{"formula": "GaAlN2", "sg": "P3m1", "case": "neutral Ga vacancy", "xc": "r2SCAN with the RPA's correction", "RPA-corrected E_f(V_Ga) [eV]": 8.15}
{"formula": "Ga2SbP", "sg": "I-42d", "case": "neutral Ga-site vacancy", "xc": "r2SCAN with the RPA's correction", "RPA-corrected E_f(V_Ga) [eV]": 3.46}
{"formula": "GaO", "sg": "Pbca", "case": "neutral Ga-site vacancy", "xc": "r2SCAN with the RPA's correction", "RPA-corrected E_f(V_Ga) [eV]": 5.95}